- (010) Si<sub>2</sub>CGe surface (Cm), 6.6 Å thin film: r²SCAN IP 4.92 eV
- CdHg<sub>7</sub>Te<sub>8</sub> (Cm), Se<sub>Te</sub> (site 3 of 8), 1-in-24 replacement: r²SCAN ΔE<sub>sub</sub> -0.05 eV
- SrAg<sub>6</sub>F<sub>8</sub> (R-3), O<sub>F</sub> (7-fold site), 1-in-24 replacement: r2SCAN+D3(BJ)-ATM (remark: doubtful: it includes the strain energy of another functional's geometry) ΔE<sub>sub</sub> 2.60 eV
- La2Rh2Zn, (001) film, about 12 Å thick (on the ordered crystal's own axes): LDA electron work function 3.81 eV
- Mg2TaN3 (C2/m): WC (remark: doubtful: it includes the strain energy of another functional's geometry) formation enthalpy -1.24 eV atom⁻¹
- Zr<sub>2</sub>AuAg (P4/mmm), neutral C<sub>i</sub>, 32-atom supercell: r²SCAN D(E) averaged from about 0.4 eV below to about 0.4 eV above E<sub>F</sub> 0.943 states/eV per atom
- (100) Ru<sub>3</sub>CoAl<sub>4</sub> surface (I4/mmm), 6.2 Å thin film: HSE06 (remark: doubtful: it includes the strain energy of another functional's geometry) surface energy 2.08 J/m^2
- Nb<sub>2</sub>Mo<sub>2</sub>O<sub>9</sub>N (P1), middle one of the dopant pairs: PET-OMAD-S (machine-learned potential) E(pair) − E(isolated defects) -0.828 eV